[r2SCAN] LaMgPdSn2 in I-4m2, no. 119: magnitude of e²qQ/h at the Mg site = 2.28 MHz, highest Mg NQR frequency = 0.684 MHz, electric field gradient Vzz at Pd = -1.44 ×10²¹ V/m², asymmetry parameter of the electric field gradient at Pd = 0.00, magnitude of e²qQ/h at the Pd site = 23.0 MHz, highest Pd NQR frequency = 6.90 MHz
[r2SCAN] Ti8C4O3N in R-3m, no. 166: magnitude of e²qQ/h at the N site = 0.176 MHz, highest N NQR frequency = 0.132 MHz
[r²SCAN+rVV10] C12H6F6N2O in C2/c, no. 15: magnitude of e²qQ/h at the N site = 4.53 MHz, highest N NQR frequency = 3.53 MHz
[r2SCAN] Y4PdBi in P21/m, no. 11: magnitude of e²qQ/h at the Bi site = 209 MHz, highest Bi NQR frequency = 34.8 MHz
[r2SCAN] CsRbMgSn in Amm2: magnitude of e²qQ/h at the Rb site = 8.01 MHz, highest Rb NQR frequency = 4.06 MHz, electric field gradient Vzz at Mg = -4.03 ×10²¹ V/m², asymmetry parameter of the electric field gradient at Mg = 0.12, magnitude of e²qQ/h at the Mg site = 19.4 MHz, highest Mg NQR frequency = 5.80 MHz
[r2SCAN] Cu2InSi in P21/m, no. 11: magnitude of e²qQ/h at the In site = 78.0 MHz, highest In NQR frequency = 13.0 MHz, electric field gradient Vzz at Si = -4.27 ×10²¹ V/m², asymmetry parameter of the electric field gradient at Si = 0.43
[r2SCAN] Sc4CoZn in F-43m, no. 216: magnitude of e²qQ/h at the Zn site = 1.14 MHz, highest Zn NQR frequency = 0.341 MHz
[r²SCAN+rVV10] CsLiReCl6 in P312, no. 149: magnitude of e²qQ/h at the Li site = 0.012 MHz, highest Li NQR frequency = 0.006 MHz, electric field gradient Vzz at Re = -0.061 ×10²¹ V/m², asymmetry parameter of the electric field gradient at Re = 0.26, magnitude of e²qQ/h at the Re site = 2.85 MHz, highest Re NQR frequency = 0.845 MHz
[r2SCAN] Ba2CaPt2 in Immm: magnitude of e²qQ/h at the Ca site = 6.15 MHz, highest Ca NQR frequency = 1.31 MHz
[r²SCAN+rVV10] NbS2 in R-3m: magnitude of e²qQ/h at the S site = 2.64 MHz, highest S NQR frequency = 1.32 MHz
[r2SCAN] Pt8Cu2In in C2/m, no. 12: magnitude of e²qQ/h at the In site = 60.9 MHz, highest In NQR frequency = 10.1 MHz
[r²SCAN+U] Ca2CoTe4O10Cl2 in P-1, no. 2: magnitude of e²qQ/h at the Co site = 91.5 MHz, highest Co NQR frequency = 18.8 MHz, electric field gradient Vzz at Cl = 4.17 ×10²¹ V/m², asymmetry parameter of the electric field gradient at Cl = 0.65, magnitude of e²qQ/h at the Cl site = 8.24 MHz, highest Cl NQR frequency = 4.40 MHz
[r2SCAN] Mn2Fe2Ni2GaAl in P-4m2: magnitude of e²qQ/h at the Al site = 0.404 MHz, highest Al NQR frequency = 0.112 MHz
[r2SCAN] Sc4MoAl3 in I4/mmm, no. 139: magnitude of e²qQ/h at the Mo site = 1.04 MHz, highest Mo NQR frequency = 0.311 MHz
[r²SCAN+rVV10] ordered Rb0.5Na0.5InI4 in P-3, no. 147: magnitude of e²qQ/h at the Na site = 0.239 MHz, highest Na NQR frequency = 0.120 MHz, electric field gradient Vzz at In = -0.50 ×10²¹ V/m², asymmetry parameter of the electric field gradient at In = 0.00, magnitude of e²qQ/h at the In site = 9.35 MHz, highest In NQR frequency = 1.56 MHz
[r²SCAN+U] Ba3La2Cr2Ti3O15 in Cmmm, no. 65: magnitude of e²qQ/h at the Cr site = 2.16 MHz, highest Cr NQR frequency = 1.14 MHz
[r²SCAN+rVV10] KMgInP2 in C2/m, no. 12: magnitude of e²qQ/h at the Mg site = 4.24 MHz, highest Mg NQR frequency = 1.22 MHz, electric field gradient Vzz at In = 14.0 ×10²¹ V/m², asymmetry parameter of the electric field gradient at In = 0.37, magnitude of e²qQ/h at the In site = 261 MHz, highest In NQR frequency = 42.9 MHz
[r2SCAN] Ti2Pt8Ge in Immm, no. 71: magnitude of e²qQ/h at the Ge site = 51.6 MHz, highest Ge NQR frequency = 8.45 MHz
[r²SCAN+rVV10] RbSmS2 in R-3m, no. 166: magnitude of e²qQ/h at the S site = 0.025 MHz, highest S NQR frequency = 0.013 MHz
[r²SCAN+U] BiNiO(AsO4) in P-1, no. 2: magnitude of e²qQ/h at the Ni site = 9.99 MHz, highest Ni NQR frequency = 5.04 MHz, electric field gradient Vzz at As = -3.76 ×10²¹ V/m², asymmetry parameter of the electric field gradient at As = 0.30, magnitude of e²qQ/h at the As site = 28.2 MHz, highest As NQR frequency = 14.3 MHz
[r2SCAN] ScPt5Ga in P4/mmm, no. 123: magnitude of e²qQ/h at the Ga site = 1.38 MHz, highest Ga NQR frequency = 0.692 MHz
[r2SCAN] Sc6GaSe3S2 in C2/m, no. 12: magnitude of e²qQ/h at the S site = 0.425 MHz, highest S NQR frequency = 0.240 MHz
[r²SCAN+rVV10] CaBi2Sb in P4/mmm, no. 123: magnitude of e²qQ/h at the Bi site = 418 MHz, highest Bi NQR frequency = 69.3 MHz, electric field gradient Vzz at Sb = 29.4 ×10²¹ V/m², asymmetry parameter of the electric field gradient at Sb = 0.00, magnitude of e²qQ/h at the Sb site = 386 MHz, highest Sb NQR frequency = 116 MHz
[r2SCAN] Nb2CoIr9 in P4/mmm, no. 123: magnitude of e²qQ/h at the Co site = 51.1 MHz, highest Co NQR frequency = 10.9 MHz
[r2SCAN] Y4CuBi in P21/m, no. 11: magnitude of e²qQ/h at the Bi site = 226 MHz, highest Bi NQR frequency = 37.5 MHz
[r²SCAN+U] LaTiSiO5 in C2/c, no. 15: magnitude of e²qQ/h at the Ti site = 28.3 MHz, highest Ti NQR frequency = 6.05 MHz, electric field gradient Vzz at Si = 1.01 ×10²¹ V/m², asymmetry parameter of the electric field gradient at Si = 0.10
[r2SCAN] RbLiMgO2 in C2/m, no. 12: magnitude of e²qQ/h at the Li site = 0.166 MHz, highest Li NQR frequency = 0.088 MHz, electric field gradient Vzz at Mg = 1.76 ×10²¹ V/m², asymmetry parameter of the electric field gradient at Mg = 0.50, magnitude of e²qQ/h at the Mg site = 8.49 MHz, highest Mg NQR frequency = 2.44 MHz
[r2SCAN] TiVMnFe in P4mm, no. 99: magnitude of e²qQ/h at the V site = 0.688 MHz, highest V NQR frequency = 0.147 MHz, electric field gradient Vzz at Mn = 0.47 ×10²¹ V/m², asymmetry parameter of the electric field gradient at Mn = 0.00, magnitude of e²qQ/h at the Mn site = 3.75 MHz, highest Mn NQR frequency = 1.13 MHz
[r2SCAN] SrTi2F10 in C2/c, no. 15: magnitude of e²qQ/h at the Ti site = 15.6 MHz, highest Ti NQR frequency = 3.01 MHz
[r2SCAN] Li3SrMnN3 in R-3, no. 148: magnitude of e²qQ/h at the Sr site = 37.2 MHz, highest Sr NQR frequency = 6.20 MHz, electric field gradient Vzz at Mn = 0.65 ×10²¹ V/m², asymmetry parameter of the electric field gradient at Mn = 0.00, magnitude of e²qQ/h at the Mn site = 5.16 MHz, highest Mn NQR frequency = 1.55 MHz
[r2SCAN] BaIrZnAl2 in P4/mmm: magnitude of e²qQ/h at the Zn site = 46.2 MHz, highest Zn NQR frequency = 13.9 MHz, electric field gradient Vzz at Al = -7.85 ×10²¹ V/m², asymmetry parameter of the electric field gradient at Al = 0.02, magnitude of e²qQ/h at the Al site = 27.8 MHz, highest Al NQR frequency = 8.34 MHz
[r²SCAN+U] Rb2Np3ZrO12 in R-3m, no. 166: magnitude of e²qQ/h at the Zr site = 7.16 MHz, highest Zr NQR frequency = 2.15 MHz